Simulation summary

1. InP(110) deposited on cubic CuI(110): r2SCAN+rVV10 with HSE06 band edges valence band discontinuity ΔEv (positive if higher in InP) -0.173 eV, conduction band discontinuity ΔEc (positive if higher in InP) -1.35 eV
2. Ge(110)/Zr interface: r2SCAN with HSE06 band edges electron barrier height 0.622 eV, hole barrier height 0.0303 eV
3. L12 Pt₃In [No. 221], partner: SrTiO3(001), face: (1 1 0): r2SCAN+rVV10 r2SCAN+rVV10 work of adhesion to SrTiO₃(001) 1.82 J/m^2, wetting ratio Wad/2γ with SrTiO₃(001) (r²SCAN+rVV10) 0.43
4. I41/amd Sn(110) on P63mc GaN(10-10): r2SCAN+rVV10 with HSE06 band edges (remark: this method failed a lab check: a barrier's change between two metals on one substrate) electron barrier height 1.13 eV, hole barrier height 2.07 eV
5. Mo(110) on top of corundum-type In₂O₃(0001): r2SCAN+rVV10 interface distance d_int 1.96 Å
6. P63/mmc Mg(0001) on P-3m1 PtSe2(0001): r2SCAN+rVV10 work of separation 0.774 J/m^2, minimum distance across the interface d_min 2.65 Å, Φ(Mg) − Φ(PtSe₂) -1.08 eV
7. Ca₂Al₂O₅(010)/trigonal SiO₂(101̄0) junction: r2SCAN+rVV10 minimum distance across the interface d_min 1.60 Å
8. 1L-SnSe/Mo(111): r2SCAN+rVV10 (remark: the sheet didn't stay whole) unrelaxed work of separation W_sep 3.95 J/m^2, vertical distance between the monolayer and the surface 1.63 Å, contact work function 4.10 eV, sheet-induced vacuum level shift 0.500 eV
9. ZnTe(110)/TiAl interface: r2SCAN meta-GGA interfacial energy γ 0.850 J/m^2
10. Ti₂AlC(0001)/SrTiO₃(100) junction: r2SCAN+rVV10 minimum distance across the interface d_min 2.03 Å, interface dipole 0.866 eV
11. ZrTa2C2 [Immm]: r2SCAN meta-GGA mean atomic volume 13.9 Å^3/atom
12. SrPd₂(111)/CuAu₃(111) junction: r2SCAN+rVV10 work of separation 2.19 J/m^2, minimum distance across the interface d_min 2.64 Å, Φ(SrPd₂) − Φ(CuAu₃) -2.32 eV
13. PrCd(110)/K₃Sb(101̄0) junction: r2SCAN+rVV10 (remark: this method failed a lab check: work of separation) work of separation 0.648 J/m^2
14. VN(100) on top of SrTiO₃(100): r2SCAN+rVV10 with HSE06 band edges (remark: this method failed a lab check: a barrier's change between two metals on one substrate) electron barrier height 0.235 eV, hole barrier height 3.10 eV
15. I4/mmm Sr4P2O(101) on C2/c Nb2O5(100): r2SCAN+rVV10 with HSE06 band edges valence band discontinuity ΔEv (positive if higher in Sr₄P₂O) 3.62 eV, conduction band discontinuity ΔEc (positive if higher in Sr₄P₂O) 1.42 eV
16. fcc Co(111)/hexagonal BN(0001) junction: r2SCAN+rVV10 minimum distance across the interface d_min 2.16 Å, interface dipole 1.70 eV